Simulation summary

Formula & Space group & Case & Method & Density of electronic states g(E) within roughly 0.2 eV on either side of the Fermi level [states/eV per atom] \\
\hline
tetragonal Nb$_5$Mo$_4$Cu & P4/mmm, tetragonal & (110) surface plane, 9.1 Å thick layer & r²SCAN+SOC & 0.902 \\
tetragonal RuRhNi$_2$ & I-4m2, tetragonal & (100) surface plane, 3.6 Å thick layer & PBEsol & 1.861 \\
tetragonal BaAuIn$_2$Ge & I4mm, tetragonal & (100) surface plane, 9.3 Å thick layer & HSEsol & 0.568 \\
Mg$_6$La$_2$Ge$_3$ & - & (10-10) surface slab, ~7 Å thick, indexed on the ordered crystal's axes & optB86b-vdW & 0.382 \\